{"formula": "clean (001) surface of silicon with 2×1 periodicity", "case": "reaction Si4H10(g) → Si2H5* + Si2H5* (dissociative adsorption; the two halves go to facing atoms of two dimer rows) at whichever two nearby dimer atoms give the lowest path (bare Si and bare Si), 2.36 nm² cell", "xc": "transition-state theory on rev-vdW-DF2//r2SCAN+rVV10", "remark": "r2SCAN+rVV10 missed its lab check on barriers; a lower path may exist; a state with two lone dangling bonds may have a lower, spin-polarized form", "log10 of the rate constant in s⁻¹ from the adsorbed state at 400 °C": 9.5, "log10 of the rate constant in s⁻¹ from the adsorbed state at 600 °C": 10.2, "log10 of the rate constant in s⁻¹ from the adsorbed state at 800 °C": 10.6, "log10 of the rate constant in s⁻¹ from the adsorbed state at 1000 °C": 10.9}
{"formula": "otherwise clean Si(001)-(2×1) with a Ge top layer", "case": "reaction SiH3* → SiH2* + H* (decomposition of an adsorbed fragment; the group's H moves to a surface Ge atom that is three or more bonds from its site, and its Si atom bonds to a surface Ge atom that is two bonds from its site) at the two atoms of one dimer (Ge-SiH3 and Ge-H), 2.36 nm² cell", "xc": "transition-state theory on r2SCAN+rVV10", "remark": "this method missed its lab check on barriers; a state with two lone dangling bonds may have a lower, spin-polarized form", "log10(k/s⁻¹) at 400 °C": 1.2, "log10(k/s⁻¹) at 600 °C": 3.6, "log10(k/s⁻¹) at 800 °C": 5.2, "log10(k/s⁻¹) at 1000 °C": 6.2}
{"formula": "α-cristobalite SiO2(101) with 4.9 single silanols per nm²", "case": "reaction O-MoCl4* + BEt3 → O-MoEtCl3* + BEt2Cl (ligand swap with a co-reactant; following O-H* + MoCl5 → O-MoCl4* + HCl; the grafted Mo is bonded to one O of the surface), 1.63 nm² cell", "xc": "transition-state theory on rev-vdW-DF2//r2SCAN+rVV10", "remark": "not checked against measurements", "log10 of the rate constant in s⁻¹ from the adsorbed state at 100 °C": 1.9, "log10 of the rate constant in s⁻¹ from the adsorbed state at 200 °C": 3.8, "log10 of the rate constant in s⁻¹ from the adsorbed state at 300 °C": 4.9, "log10 of the rate constant in s⁻¹ from the adsorbed state at 400 °C": 5.8}
{"formula": "(0001) surface of β-Si3N4 covered by 6.0 NH2 and 6.0 NH per nm²", "case": "reaction Ru(chd)(CO)3 → Ru(chd)(CO)2* + CO (neutral ligand's displacement; chd = 1,3-cyclohexadiene), 1.50 nm² cell", "xc": "transition-state theory on r2SCAN+rVV10", "remark": "not checked against measurements; a lower path may exist", "log10 of the rate constant in s⁻¹ from the adsorbed state at 100 °C": -7.4, "log10 of the rate constant in s⁻¹ from the adsorbed state at 200 °C": -3.0, "log10 of the rate constant in s⁻¹ from the adsorbed state at 300 °C": -0.1, "log10 of the rate constant in s⁻¹ from the adsorbed state at 400 °C": 1.9}